HSEsol gives Fe substituting for Ni in CaNi2Zn3 (space group P6/mmm) (1 in 12) (remark: doubtful) a density of states within about 0.4 eV of the Fermi level of 0.355 states/eV per atom.